monoclinic Ba<sub>2</sub>SrAl<sub>2</sub>As<sub>4</sub> [C2/m], at 300 K; r²SCAN+rVV10; median heat-carrier speed in the most thermally conductive direction 1.4 km s⁻¹; median relaxation time of heat-carrying phonons along the highest-κ direction 9.5 ps
rhombohedral GeP<sub>2</sub>Se<sub>6</sub> [R3], at 300 K; r²SCAN+rVV10; median v<sub>g</sub> (heat carriers, lowest-κ direction) 1.3 km s⁻¹; median lifetime of the phonons responsible for heat conduction along the hardest heat-flow direction 27 ps
monoclinic CuMg<sub>2</sub>O<sub>3</sub> [C2/m], at 300 K; r²SCAN; median heat-carrier speed in the most thermally conductive direction 3.9 km s⁻¹; median relaxation time of heat-carrying phonons along the highest-κ direction 14 ps
CuPtTeO6 [C2/c], at 300 K; r²SCAN; median heat-carrier speed in the most thermally conductive direction 2.3 km s⁻¹; median relaxation time of heat-carrying phonons along the highest-κ direction 14 ps
triclinic AgFeO<sub>4</sub> [P-1], at 300 K; r²SCAN+U; median v<sub>g</sub> (heat carriers, lowest-κ direction) 1.6 km s⁻¹; median lifetime of the phonons responsible for heat conduction along the hardest heat-flow direction 9.9 ps
tetragonal RbMnP [P4/nmm], at 300 K; r²SCAN+rVV10; median v<sub>g</sub> (heat carriers, lowest-κ direction) 0.95 km s⁻¹; median lifetime of the phonons responsible for heat conduction along the hardest heat-flow direction 30 ps
Sn2Te5 [C2/m], at 300 K; r²SCAN+rVV10; median v<sub>g</sub> (heat carriers, lowest-κ direction) 0.86 km s⁻¹; median lifetime of the phonons responsible for heat conduction along the hardest heat-flow direction 17 ps
KSrBe2(BO3)2F [P63/m], at 300 K; r²SCAN; median heat-carrier speed in the most thermally conductive direction 2.3 km s⁻¹; median relaxation time of heat-carrying phonons along the highest-κ direction 0.93 ps
rhombohedral AuInS<sub>2</sub> [R-3m], at 600 K; r²SCAN; median heat-carrier speed in the most thermally conductive direction 2.2 km s⁻¹; median relaxation time of heat-carrying phonons along the highest-κ direction 18 ps
tetragonal TbBi<sub>2</sub>O<sub>4</sub>Cl [P4/mmm], at 300 K; r²SCAN; median heat-carrier speed in the most thermally conductive direction 2.0 km s⁻¹; median relaxation time of heat-carrying phonons along the highest-κ direction 13 ps
monoclinic Ba<sub>2</sub>ZnSbAs [P2<sub>1</sub>/m], at 300 K; r²SCAN+rVV10; median heat-carrier speed in the most thermally conductive direction 1.3 km s⁻¹; median relaxation time of heat-carrying phonons along the highest-κ direction 7.9 ps
betaII-Li<sub>2</sub>MnSiO<sub>4</sub>, at 300 K; r²SCAN+U; median heat-carrier speed in the most thermally conductive direction 2.8 km s⁻¹; median relaxation time of heat-carrying phonons along the highest-κ direction 13 ps